Simulation summary

PtIn4Ga (P4/mmm)
functional: MACE-MPA-0 (machine-learned potential)
Hill-averaged shear modulus GH: 19.05 GPa
VRH Young's modulus: 50.92 GPa
c11: 76.88 GPa
c12: 41.31 GPa
c13: 38.21 GPa
c33: 78.48 GPa

LaY3O6 (Cm)
functional: HSE06 hybrid DFT
Hill-averaged shear modulus GH: 39.97 GPa
VRH Young's modulus: 107.7 GPa
mixing energy relative to La2O3 and Y2O3 in the P-3m1 structure: 18.86 meV atom⁻¹
Poisson's ratio (Voigt–Reuss–Hill average): 0.347
longitudinal acoustic velocity (polycrystalline average): 5.405 km/s
polycrystalline shear wave velocity: 2.613 km/s

La5Ga4Al (P4/mmm)
functional: MACE-MPA-0 (machine-learned potential)
Hill-averaged shear modulus GH: 23.34 GPa
VRH Young's modulus: 60.76 GPa
c11: 66.61 GPa
c12: 42.73 GPa
c13: 43.61 GPa
c33: 66.52 GPa

U4N4ICl3 (I4mm)
functional: SevenNet-l3i5 (machine-learned potential)
Hill-averaged shear modulus GH: 12.43 GPa
VRH Young's modulus: 30.98 GPa
highest Gamma-point phonon wavenumber of the calculated cell: 584.5 cm-1
Poisson's ratio (Voigt–Reuss–Hill average): 0.246

Pd4SiP (I41/amd)
functional: PET-MAD-S 1.6 (machine-learned potential)
Hill-averaged shear modulus GH: 43.70 GPa
VRH Young's modulus: 118.7 GPa
c11: 184.7 GPa
c12: 117.5 GPa
c13: 115.5 GPa
c33: 187.2 GPa

K2PdNiH6 (P-3m1)
functional: PET-OMat-S (machine-learned potential)
Hill-averaged shear modulus GH: 15.12 GPa
VRH Young's modulus: 38.57 GPa
c11: 39.55 GPa
c12: 14.27 GPa
c13: 4.53 GPa
c33: 171.6 GPa

In2SnO5 (Cmcm)
functional: MACE-MPA-0+D3(BJ) (machine-learned potential)
Hill-averaged shear modulus GH: 49.02 GPa
VRH Young's modulus: 131.9 GPa
Poisson's ratio (Voigt–Reuss–Hill average): 0.345
longitudinal acoustic velocity (polycrystalline average): 5.802 km/s
polycrystalline shear wave velocity: 2.819 km/s
ΘD (elastic): 387.5 K

NiAu4Cu5 (P4/mmm)
functional: PET-OMat-S (machine-learned potential)
Hill-averaged shear modulus GH: 31.10 GPa
VRH Young's modulus: 87.06 GPa
c11: 170.2 GPa
c12: 127.4 GPa
c13: 140.1 GPa
c33: 150.7 GPa